First-principles data

1. Li₂HfBr₆ (P3̄1m, trigonal), sheet, 1 ML: HSE06+D3 cleavage energy Ecl 0.14 J/m²
2. Zn3CdHg2S6 (P1): HSE06 hybrid DFT bulk modulus B0 66 GPa
3. RhNiAuIn (F-43m): r2SCAN meta-GGA electronic density of states near the Fermi level (within about 0.4 eV) 0.599 states/eV per atom
4. LiBa₂AlS₄ (P2₁/m, monoclinic): GGA-PBEsol vt (polycrystal) 2.380 km/s, θD from elastic constants 274.2 K
5. NaHfZr₂O₆ (Cm, monoclinic): vdW-DF electronic density of states near the Fermi level (within about 0.4 eV) 0.328 states/eV per atom
6. MoPd₂ (I4/mmm, tetragonal), In at the Pd position (InPd), substituted fraction x = 1/18: vdW-DF3-opt1 (remark: doubtful: it includes the strain energy of another functional's geometry) substitution energy 0.07 eV
7. YRh₄Ge₂ (P4₂/mnm, tetragonal), Cu at the Rh position (CuRh), substituted fraction x = 1/16: PET-OMat-S (machine-learned potential) substitution energy 0.52 eV
8. L12 Fe₃Ge, Ru at the Fe position (RuFe), substituted fraction x = 1/24: r2SCAN meta-GGA electronic density of states near the Fermi level (within about 0.4 eV) 0.487 states/eV per atom, spin polarization near the Fermi level -8.29 %, largest on-site spin moment 2.794 μ_B
9. Ta₈Nb₂C₅ (P1̄, triclinic): r2SCAN meta-GGA lattice constant a 3.116 Å, b-axis lattice constant 7.320 Å, lattice parameter c 9.615 Å
10. Ba₄CuPt₇ (P2/m, monoclinic), two solute atoms far from each other: PET-OMAD-S (machine-learned potential) energy change ΔE on forming the pair from isolated defects -0.004 eV
11. RuB (ruthenium monoboride) (Immm, orthorhombic), (010) face, film 9.8 angstroms in thickness: vdW-DF3-opt2 work function 5.68 eV
12. InAl3PAs3 (Pmm2): r2SCAN+D3(BJ) computed widest DOS gap near the Fermi level EF 1.601 eV, computed HOMO-LUMO energy gap ΔEHL 1.601 eV
13. AgCu2AlS4 (I-42m), Ni substituting for Al, 1 in 4: r2SCAN meta-GGA substitution energy 2.29 eV
14. Ba₂AgB₂O₆ (C2/m, monoclinic), Ge at the B position (GeB), substituted fraction x = 1/6: GGA-PBEsol substitution energy 2.38 eV
15. Nb₂W₆Mo₃ (C2/m, monoclinic), (110) face, film 13.2 angstroms in thickness: HSE06 hybrid DFT (remark: doubtful: it includes the strain energy of another functional's geometry) surface energy per unit area 3.55 J/m²
16. NiCuAl₃, (11-20) film, ≈8 Å thick, Al → In substitution at the outermost Al sites: DFT-LDA work function 4.22 eV